DFT results

When H2 adsorbed on a-HfO$_{2}$ substrate with 6.7 OH per nm² after the Ru(PhEt)(Et-chd) precursor has reacted with a surface O-H group to give bound O-Ru(PhEt)(Et-chd·H) (cell footprint 1.19 nm²) is calculated with rev-vdW-DF2//r²SCAN+rVV10 (remark: not checked against measurements; one patch of a glass that a learned potential made; the precursor's own reaction is doubtful), the energy of molecular adsorption, with negative values meaning bound is -0.15 eV.

We ran transition-state theory on optB88-vdW//r²SCAN+rVV10 on the reaction Ru(acac)2(CO)2 → Ru(acac)2(CO)* + CO (Ru(acac)2(CO)2 = bis(acetylacetonato)dicarbonylruthenium) at a full inhibitor layer of acetic acid (bound by AcOH + OH* → C2H3O2* + H2O; 0.7 per nm²) on methylated a-SiO$_{2}$ (SiOCH model) with 2.8 Si-CH$_{3}$ and 1.4 OH per nm² (lateral cell area 1.45 nm², under 10 Pa of gas) (remark: not checked against measurements; crowded by its periodic images; one patch of a glass that a learned potential made; the slab may have a lower form; with estimated vibrations) and found that its log10 of the net rate per site in s⁻¹ at 150 °C, ignoring competing reactions is -14.5, its log10 of the net rate per site in s⁻¹ at 250 °C, ignoring competing reactions is -12.3 and its log10 of the net rate per site in s⁻¹ at 350 °C, ignoring competing reactions is -10.8.

We ran optB88-vdW//r²SCAN+rVV10 on the reaction O-H* + Hf(NMe2)4 → O-Hf(NMe2)3* + HNMe2 (Hf(NMe2)4 = tetrakis(dimethylamido)hafnium) at a full inhibitor layer of 3-hexyne (bound by hexyne + H* → C6H11*; 3.1 per nm²) on TiN(111), with a full layer of O in the places of the next N, and H on one O in three (1.62 nm² cell) (remark: not checked against measurements; from a constrained structure, not a true saddle) and found that its transition-state energy relative to the separated reactants is 4.99 eV and its E$_{a}$ from the adsorbed state is 5.89 eV.

When the reaction Ru(EtCp)2 → Ru(EtCp)* + EtCp* (Ru(EtCp)2 = bis(ethylcyclopentadienyl)ruthenium) at a full inhibitor layer of 1,2-ethanedithiol (bound by ethanedithiol → C2H5S2* + ½ H2; 6.1 per nm²), less one molecule per cell, on bare copper(111) (lateral cell area 1.48 nm², under 10 Pa of gas) is calculated with transition-state theory on optB88-vdW//r²SCAN+rVV10 (remark: not checked against measurements; a surface atom is drawn up, over an unknown barrier; from a constrained structure, not a true saddle; the reference layer relaxed to a lower form; with estimated vibrations), the common logarithm of the forward reaction rate coefficient (per second, from the adsorbed state) at 250 °C is -17.1.